DFT results

Calculations on AlN [P6₃mc, No. 186] (wurtzite, [0001] tension under constant 2 GPa hydrostatic tensile stress, other stress components relaxed, stress and strain relative to the hydrostatic state) with r²SCAN yield a volume strain ε_V in tension at ε = 1% of 0.6 %, a volume strain ε_V in tension at ε = 2.5% of 1.7 %, a volume strain ε_V in tension at ε = 5% of 3.5 %, a volume strain ε_V in tension at ε = 7.5% of 5.5 %, a volume strain ε_V in tension at ε = 10% of 7.6 % and a volume strain ε_V in tension at ε = 12.5% of 9.8 %.